{"compound": "near-interface oxygen vacancy in a-Al2O3/a-InGa3Zn2O8", "system": "within a-Al2O3, 3.1 Å beyond interface 2, first shell of 3 Al", "method": "hybrid DFT (HSE06)", "remark": "one site in one model; one charge is only metastable; a lower structure may be missing; this method missed its lab check", "+2/0 trap level above the valence band edge of amorphous Al2O3 [eV]": 3.68, "separation between the amorphous Al2O3 conduction-band edge and the +2/0 trap level, EC − Et [eV]": 1.76}
{"compound": "unsupported (100) nanosheet comprising 6 cationic layers of orthorhombic Pca21-Hf0.5Zr0.5O2", "system": "+1.5% in-plane biaxial strain, no adsorbates, polar axis along [001], Hf and Zr on alternating planes", "method": "r2SCAN+rVV10", "remark": "not checked against measurements; it may have no barrier to the lower form; only metastable", "mean bond distance from O to its 2 nearest-neighbor cations at the surface the polarization points toward [Å]": 2.03, "mean QTAIM charge of O with 2 nearest-neighbour cations at the polarisation's positive face [e]": -1.27, "mean bond distance from O to its 3 nearest-neighbor cations at the surface the polarization points toward [Å]": 2.11, "mean QTAIM charge of O with 3 nearest-neighbour cations at the polarisation's positive face [e]": -1.32, "mean bond distance from O to its 4 nearest-neighbor cations at the surface the polarization points toward [Å]": 2.25, "mean QTAIM charge of O with 4 nearest-neighbour cations at the polarisation's positive face [e]": -1.34}